Simulation summary

Calculations on a (11-2)-oriented Tc4N surface (C2/m, No. 12) with DFT (r2SCAN) yield a surface formation energy of 2.00 J/m².
Calculations on a (110)-oriented NaCuTa2O6 surface (P42/nmc, No. 137) with DFT (r2SCAN) yield a surface formation energy of 1.33 J/m².
Calculations on a (211)-oriented Y4RuAs3 surface (Pm-3m, No. 221) with DFT (r2SCAN) (remark: perhaps lowered by a distortion) yield a surface formation energy of 0.97 J/m².
Calculations on the (021) surface of ThNi2RuBe2 (Cmmm) (no spin) with DFT (r2SCAN) yield a surface formation energy of 2.17 J/m².
Calculations on a (0001)-oriented Ta8Ni7B6 surface (P-6, No. 174) (no spin) with DFT (r2SCAN) yield a surface formation energy of 2.06 J/m².
With DFT (r2SCAN), we obtain for the (010) surface of Lu2Hf4Ga3C3 (Cmcm) (remark: perhaps lowered by a distortion) a surface formation energy of 1.79 J/m².
With DFT (r2SCAN), we obtain for the (101) surface of NiTi2Te4 (C2/m) a surface formation energy of 0.29 J/m².
Calculations on a (102)-oriented CaErIr2 surface (P4/mmm, No. 123) with DFT (r2SCAN) yield a surface formation energy of 1.43 J/m².
With DFT (r2SCAN), we obtain for a (001)-oriented Ta5(NH2)N8 surface (C2/m, No. 12) a surface formation energy of 0.45 J/m².
Calculations on a (102)-oriented Pt4InSn surface (Pmc21, No. 26) with DFT (r2SCAN) yield a surface formation energy of 1.16 J/m².
Calculations on a (010)-oriented Mg2Zn2InNS4 surface (Pca21, No. 29) with DFT (r2SCAN) yield a surface formation energy of 0.50 J/m².
With DFT (r2SCAN), we obtain for the (103) surface of MgPd11P2 (P4/mmm) a surface formation energy of 1.59 J/m².
With DFT (r2SCAN), we obtain for a (21-30)-oriented YMgIr surface (P-62m, No. 189) a surface formation energy of 1.32 J/m².
With DFT (r2SCAN), we obtain for a (011)-oriented ZrTa2C2 surface (Immm, No. 71) a surface formation energy of 2.73 J/m².
With DFT (r2SCAN), we obtain for a (21-30)-oriented Hf6BSb2 surface (P-62m, No. 189) a surface formation energy of 1.82 J/m².
With DFT (r2SCAN), we obtain for a (0001)-oriented Ca3MgHf3ZrO12 surface (R3, No. 146) a surface formation energy of 0.90 J/m².
With DFT (r2SCAN), we obtain for the (010) surface of PaNi2OsBe2 (Cmmm) (no spin) a surface formation energy of 2.47 J/m².
Calculations on a (110)-oriented ordered In0.75Ga0.25N surface (Pmn21, No. 31) with DFT (r2SCAN) yield a surface formation energy of 1.59 J/m².
Calculations on a (103)-oriented ErOsIr surface (Imma, No. 74) with DFT (r2SCAN) yield a surface formation energy of 2.24 J/m².
Calculations on a (20-21)-oriented Ta4Ni4B3 surface (P-6m2, No. 187) (no spin) with DFT (r2SCAN) yield a surface formation energy of 2.34 J/m².
With DFT (r2SCAN), we obtain for the (10-11) surface of Lu2AgGa3 (P3m1) a surface formation energy of 1.36 J/m².
With DFT-PBEsol, we obtain for a (102)-oriented ordered IrGa0.5Al0.5 surface (P4/mmm, No. 123) a surface formation energy of 1.60 J/m².
Calculations on a (100)-oriented Hf3TaO surface (Pm-3m, No. 221) with DFT (r2SCAN) yield a surface formation energy of 1.95 J/m².
Calculations on a (210)-oriented TaCoSi surface (Pnma, No. 62) (no spin) with DFT-PBEsol yield a surface formation energy of 2.88 J/m².
With DFT (r2SCAN), we obtain for a (021)-oriented TmNi2RuBe2 surface (Cmmm, No. 65) (no spin) a surface formation energy of 2.38 J/m².
Calculations on a (211)-oriented ZrReSi surface (P4122, No. 91) with DFT (r2SCAN) yield a surface formation energy of 2.12 J/m².
With DFT (r2SCAN), we obtain for a (211)-oriented ErReB4 surface (Pbam, No. 55) a surface formation energy of 2.37 J/m².
Calculations on a (310)-oriented Hf3ZnN surface (Pm-3m, No. 221) with DFT (r2SCAN) yield a surface formation energy of 2.01 J/m².
Calculations on a (110)-oriented ordered Hf1.5Zr1.5Os surface (P4/mmm, No. 123) with DFT (r2SCAN) yield a surface formation energy of 1.97 J/m².
With DFT (r2SCAN), we obtain for a (010)-oriented PbZn8Sn3O16 surface (P2, No. 3) a surface formation energy of 1.16 J/m².
With DFT (r2SCAN), we obtain for a (11-21)-oriented YIrZn surface (P-62m, No. 189) a surface formation energy of 1.28 J/m².
Calculations on a (112)-oriented NaLa2CuGa2Ta2O12 surface (P42/n, No. 86) with DFT (r2SCAN) (remark: may be polar) yield a surface formation energy of 1.21 J/m².